First-principles data

According to DFT-r2SCAN, LaO₆RhTe (P3̄1c) has an E_form of -1.94 eV/atom.
According to r2SCAN+U, AlFeLa₂O₆ (P2₁/c) has a volumetric mass density of 6.55 g/cm^3 and an E_hull (compound itself excluded from the hull) of 21 meV/atom.
At the DFT-r2SCAN level, Te₄TlY (P4/nbm) shows a bulk elastic modulus of 33 GPa.
According to DFT-r2SCAN, BiLaO₃ (R3c) has an E_form of -2.45 eV/atom.